{"compound": "(110)-oriented B2 AuMg surface", "system": "d_slab = 13.8 Å", "method": "GGA-PBEsol", "work function [eV]": 4.1}
{"compound": "lautite (CuAsS)", "system": "(100) surface, d_slab = 22.3 Å", "method": "PBE+D3", "work function [eV]": 4.3}
{"compound": "(001)-oriented Ni3Al4 surface", "space_group": "C2/m, monoclinic", "system": "d_slab = 9.1 Å", "method": "GGA-PBEsol", "work function [eV]": 4.5}
{"compound": "LaCu2Sn2", "space_group": "P4/nmm", "system": "(100) surface, 4.5 Å film", "method": "PBE+D3(BJ)", "work function [eV]": 4.0}
{"compound": "(110)-oriented alpha′-CoFe surface", "system": "d_slab = 10.0 Å", "method": "GGA-PBEsol", "work function [eV]": 4.9}
{"compound": "GeSSe", "space_group": "P3m1", "system": "sheet, 3 layers", "method": "PBE+D3(BJ)", "remark": "doubtful", "work function [eV]": 6.0}
{"compound": "(110)-oriented CsCl-type MnRh surface", "system": "d_slab = 4.2 Å", "method": "PW91", "work function [eV]": 4.4}
{"compound": "TiS2", "space_group": "P-3m1", "system": "sheet, 3 layers", "method": "DFT-LDA", "work function [eV]": 6.1}
{"compound": "(100)-oriented ZrVNi4 surface", "space_group": "C2/m, monoclinic", "system": "d_slab = 11.7 Å", "method": "GGA-PBEsol", "work function [eV]": 4.8}
{"compound": "TaNbC2", "space_group": "P-6m2", "system": "(11-20) surface, 5.6 Å film", "method": "r2SCAN meta-GGA", "work function [eV]": 3.8}
{"compound": "WMoSe4", "system": "antimony-on-selenium substitution (next to 2 Mo and 1 W) in a sheet, sublattice concentration 1/24", "method": "GGA-PBE", "work function [eV]": 5.1}
{"compound": "(111)-oriented MoIr3 surface", "space_group": "Pm-3m, cubic", "system": "d_slab = 8.9 Å", "method": "GGA-PBE", "work function [eV]": 5.4}